Calculations on a neutral W-site vacancy (next to 3 S and 3 Te) in ordered WS0.5Se0.5Te in P3m1, No. 156 (24-atom cell, from the pure elements) with r²SCAN+rVV10 yield a formation energy of 3.2 eV.
Calculations on a neutral In-site vacancy in ZrIn2Ga in P4/mmm, No. 123 (32-atom cell, from the pure elements) with HSE (remark: doubtful: it includes the strain energy of another functional's geometry) yield a formation energy of 0.7 eV.
With BEEF-vdW, we obtain for a neutral N interstitial in BaAuZnIn in R3m, No. 160 (32-atom cell, from the pure elements) (remark: doubtful: it includes the strain energy of another functional's geometry) a formation energy of -0.3 eV.
Calculations on a neutral Al-on-Sb antisite (next to 1 Al and 3 Ga) in Ga5AlAs3Sb3 in P3m1, No. 156 (48-atom cell, from the pure elements) with GGA-PBEsol (remark: doubtful) yield a formation energy of 1.3 eV.